DFT results

At the PBE level, the (11-20) surface of IrCo2 (space group P-3m1) (5.3 Å film) shows a net moment of 1.3 μB/atom.
At the PBEsol+D3(BJ) level, S substituting for P in InGaPAs (space group R3m) (1 in 7) (remark: doubtful: it includes the strain energy of another functional's geometry) shows a substitution energy of -0.1 eV.
According to LDA, a neutral Pt vacancy in PtPd2 (space group I4/mmm) (27-atom cell) (remark: doubtful) has a density of states within about 0.4 eV of the Fermi level of 1.587 states/eV per atom.
At the LDA level, a two-dimensional crystal of 2H-MoTe2 (layer count 3) shows an ionization energy of 5.0 eV. As measured, MoTe2 (P63/mmc) has an ionisation energy of 4.9 eV ((0001) face, photoemission).